Computed values

According to r2SCAN's bands fitted to HSE06's (with spin-orbit coupling), skutterudite Rh$_2$Ge$_3$Se$_3$ has a band-gap energy of the bands employed, from HSE06 with spin-orbit coupling (SOC) of 0.97 eV. According to r2SCAN's bands fitted to HSE06's (with spin-orbit coupling), Al$_2$Zn$_3$Te$_6$ in R3 has a band-gap energy of the bands employed, from HSE06 with spin-orbit coupling (SOC) of 2.24 eV. According to r2SCAN's bands fitted to HSE06's (with spin-orbit coupling), rhombohedral Al$_4$C$_3$ has a band-gap energy of the bands employed, from HSE06 with spin-orbit coupling (SOC) of 2.15 eV. According to r2SCAN's bands fitted to HSE06's (with spin-orbit coupling), K2ZnTe2 in Ibam has a band-gap energy of the bands employed, from HSE06 with spin-orbit coupling (SOC) of 2.66 eV. At the r2SCAN's bands fitted to HSE06's (with spin-orbit coupling) level, ZnTeO$_4$ in P2/c shows a band-gap energy of the bands employed, from HSE06 with spin-orbit coupling (SOC) of 2.72 eV. At the r2SCAN's bands fitted to HSE06's (with spin-orbit coupling) level, RhBiS in P2$_1$3 shows a band-gap energy of the bands employed, from HSE06 with spin-orbit coupling (SOC) of 0.75 eV. At the r2SCAN's bands fitted to HSE06's (with spin-orbit coupling) level, rhombohedral Lu6MoO12 in R-3 (temperature: 900, bands: hse06, carriers: electrons, doping: 19) shows a band-gap energy of the bands employed, from HSE06 with spin-orbit coupling (SOC) of 3.60 eV. At the r2SCAN's bands fitted to HSE06's (with spin-orbit coupling) level, Cu2BeSiTe4 in I-42m shows a band-gap energy of the bands employed, from HSE06 with spin-orbit coupling (SOC) of 0.64 eV.